* bare hexagonal La2O3(0001), Mo atom (in F5Mo; bonded to 5 F, and to O of the surface) of reacted MoF6 (split into F5MoO (with O from the slab, on La) and F (on La)), coverage 0.83 per nm²: r2SCAN+rVV10 (remark: other products may be lower) shortest bond length Mo-F 1.83 Å, longest bond length Mo-F 2.07 Å, bond length Mo-O (to the surface) 1.66 Å, height above the adsorbate-free surface's top heavy atom 2.6 Å